Calculated properties

Q: What does r2SCAN, harmonic give for LuIr2BeB [I4mm] (element: Ir)?
A: The root-mean-square displacement of Ir along one axis at 298 K by r2SCAN is 0.056 Å.